Computed values

Compound, Symmetry, Method, Mean Ca Bader volume [Å^3], Mean Cu Bader volume [Å^3], Mean Au Bader volume [Å^3], Mean Ga Bader volume [Å^3]
tetragonal Ga₃Au₄CuCa₂, P4̄m2, DFT-r2SCAN, 14.5, 15.4, 26.6, 16.4